Computed values

Task: estimate the r2SCAN+rVV10 result for monoclinic Pt(HF2)F4 (space group C2/m, no. 12).
Answer: average Bader volume of Pt 11.2 Å3, average Bader volume of H 0.8 Å3 and average Bader volume of F 14.0 Å3